Within DFT-PBEsol, the band of the umbrella of CH3 bonded to C (mixed with the wag of CH2 bonded to C and N; 8 modes per cell) at the reacting site after the step O-H* + Hf(NEt2)4 → O-Hf(NEt2)3* + HNEt2 on α-cristobalite SiO$_{2}$(101) surface with 4.9 single silanol groups per nm² (lateral cell size 1.6 nm²) (remark: not checked against measurements; the product may have lower forms) is found to have an infrared intensity (per cell, field normal to the surface) of 22 km/mol.
A Lu–Nb defect pair ($\mathrm{Lu_{Hf}}$–$\mathrm{Nb_{Hf}}$) in m-hafnium oxide (charge -1, spin 1/2, about C1 symmetry, nucleus: O with 3 Hf at 2.11 to 2.27 Å and 1 Nb at 2.21 Å, 2.21 Å from the atom with the most spin) was studied in r2SCAN on HSE06 geometries, where its quadrupole coupling eQVzz/h of ¹⁷O equals 1.07 MHz and its net spin on the atom (in its Voronoi cell) equals 0.031 electrons.